With PBEsol, we obtain for Co3Ni3Pt2 (Pmmm) (1 + 1 superlattice) a D(E) averaged from about 0.4 eV below to about 0.4 eV above E$_{F}$ of 1.230 states/eV per atom, a spin polarisation of the electronic states near the Fermi level of -59.89 %, a maximum site-projected spin moment of 1.753 Bohr magnetons, a MAE (positive for easy axis) of 0.114 meV per atom, a K$_{u}$ of 1.558 MJ/m³ and an orbital moment of the most magnetic element of 0.076 Bohr magnetons.